Computed values

## reaction [Fe(H<sub>2</sub>O)<sub>6</sub>]³⁺ + C<sub>4</sub>H<sub>2</sub>O<sub>4</sub>²⁻ ⇌ [Fe(C<sub>4</sub>H<sub>2</sub>O<sub>4</sub>)(H<sub>2</sub>O)<sub>4</sub>]⁺ + 2 H<sub>2</sub>O in aqueous solution, ligand, in any protonation state: maleate
r2SCAN-D4/SMD//B3LYP-D4 with no outer waters results
remark: the same calculation in ωB97M-V/SMD missed its lab check; the method's mean absolute error on like measurements is 10.1 log units
log₁₀ K<sub>bind</sub> (25 °C): 26.5

## reaction of [Sn(NH<sub>3</sub>)(H<sub>2</sub>O)<sub>4</sub>]²⁺ with NH<sub>3</sub> in water to give [Sn(NH<sub>3</sub>)<sub>2</sub>(H<sub>2</sub>O)<sub>2</sub>]²⁺ and 2 H<sub>2</sub>O
ωB97M-V/SMD//B3LYP-D4 with 12 explicit outer waters results
remark: this method missed its lab check; the method's mean absolute error on like measurements is 2.5 log units
log₁₀ K<sub>bind</sub> (25 °C): 4.3
ΔG°_rxn(25 °C): -24.3 kJ mol⁻¹

## the aqueous equilibrium [Fe(H3SiO4)(H2O)5]⁺ + H3SiO4⁻ ⇌ [Fe(H3SiO4)2(H2O)4] + H2O, ligand, in any protonation state: silicate
ωB97M-V/SMD//B3LYP-D4 with 12 explicit outer waters results
remark: this method missed its lab check; the method's mean absolute error on like measurements is 2.5 log units
log₁₀ K<sub>bind</sub> (25 °C): 4.4
ΔG°_rxn(25 °C): -25.3 kJ mol⁻¹

## complex-formation step [Sn(NO<sub>3</sub>)(H<sub>2</sub>O)<sub>3</sub>]⁺ + NO<sub>3</sub>⁻ → [Sn(NO<sub>3</sub>)<sub>2</sub>(H<sub>2</sub>O)<sub>2</sub>] + H<sub>2</sub>O in aqueous medium, ligand, in any protonation state: nitrate
DLPNO-CCSD(T)/CBS//B3LYP-D4 plus ωB97M-V/SMD solvation with no outer waters results
remark: the same calculation in ωB97M-V/SMD missed its lab check; the method's mean absolute error on like measurements is 9.5 log units
log₁₀ K<sub>bind</sub> (25 °C): 2.3

## the aqueous equilibrium [Ir(H2O)6]³⁺ + C6H5N3 ⇌ [Ir(C6H5N3)(H2O)5]³⁺ + H2O, ligand, in any protonation state: benzotriazole
PBE0-D3(BJ)/SMD//B3LYP-D4 with no outer waters results
remark: the same calculation in ωB97M-V/SMD missed its lab check; the method's mean absolute error on like measurements is 10.0 log units
log₁₀ K<sub>bind</sub> (25 °C): 11.2

## [Rh(NH<sub>3</sub>)<sub>2</sub>(H<sub>2</sub>O)<sub>4</sub>]^3+ + NH<sub>3</sub> <=> [Rh(NH<sub>3</sub>)<sub>3</sub>(H<sub>2</sub>O)<sub>3</sub>]^3+ + H<sub>2</sub>O (aqueous)
DLPNO-CCSD(T)/CBS//B3LYP-D4 plus ωB97M-V/SMD solvation with no outer waters results
remark: the same calculation in ωB97M-V/SMD missed its lab check; the method's mean absolute error on like measurements is 9.5 log units
log₁₀ K<sub>bind</sub> (25 °C): 13.0

## [Ba(H<sub>2</sub>O)<sub>9</sub>]²⁺ + C<sub>2</sub>H<sub>3</sub>O<sub>2</sub>⁻ = [Ba(C<sub>2</sub>H<sub>3</sub>O<sub>2</sub>)(H<sub>2</sub>O)<sub>8</sub>]⁺ + H<sub>2</sub>O (aqueous), ligand, in any protonation state: acetate
r2SCAN-D4/SMD//B3LYP-D4 with 12 explicit outer waters results
remark: the same calculation in ωB97M-V/SMD missed its lab check; the method's mean absolute error on like measurements is 2.9 log units
log₁₀ K<sub>bind</sub> (25 °C): 3.4

## the aqueous equilibrium [CuI(H2O)4]⁺ + I⁻ ⇌ [CuI2(H2O)3] + H2O
ωB97M-V/SMD//B3LYP-D4 with 12 explicit outer waters results
remark: this method missed its lab check; the method's mean absolute error on like measurements is 2.5 log units
log₁₀ K<sub>bind</sub> (25 °C): -1.6
ΔG°_rxn(25 °C): 9.3 kJ mol⁻¹

## formation of [Mg(C<sub>10</sub>H<sub>12</sub>N<sub>2</sub>O<sub>8</sub>)(H<sub>2</sub>O)]²⁻ and 5 H<sub>2</sub>O from aqueous [Mg(H<sub>2</sub>O)<sub>6</sub>]²⁺ and C<sub>10</sub>H<sub>12</sub>N<sub>2</sub>O<sub>8</sub>⁴⁻, ligand, in any protonation state: ethylenediaminetetraacetate
ωB97M-V/C-PCM//B3LYP-D4 with no outer waters results
remark: the same calculation in ωB97M-V/SMD missed its lab check
log₁₀ K<sub>bind</sub> (25 °C): 46.2

## the aqueous equilibrium [Ir(H2O)6]³⁺ + C3H4N2 ⇌ [Ir(C3H4N2)(H2O)5]³⁺ + H2O, ligand, in any protonation state: pyrazole
PBE0-D3(BJ)/SMD//B3LYP-D4 with no outer waters results
remark: the same calculation in ωB97M-V/SMD missed its lab check; the method's mean absolute error on like measurements is 10.0 log units
log₁₀ K<sub>bind</sub> (25 °C): 13.1

## aqueous equilibrium [Ag(H2O)5]⁺ + C10H12N2O8⁴⁻ ⇌ [Ag(C10H12N2O8)(H2O)]³⁻ + 4 H2O, ligand, in any protonation state: ethylenediaminetetraacetate
ωB97M-V/SMD//B3LYP-D4 with no outer waters results
remark: this method missed its lab check; the method's mean absolute error on like measurements is 9.3 log units; a structure keeps a stray imaginary mode
log₁₀ K<sub>bind</sub> (25 °C): 20.8
ΔG°_rxn(25 °C): -118.6 kJ mol⁻¹